Crystal	System	Theory	Remark	C_Q(¹⁷O) [MHz]
In-Ga-O in the amorphous phase (In:Ga at. ratio 2:1)	O atom (bonded to 3 Ga; 3.67 Å from the defect) at interstitial H (charge +1; as a hydroxyl; nearest metals In at 2.4 Å, In at 2.4 Å, In at 3.0 Å, Ga at 3.1 Å and Ga at 3.1 Å)	LAK on r2SCAN geometries	such values missed their lab check; a learned potential made the glass	4.65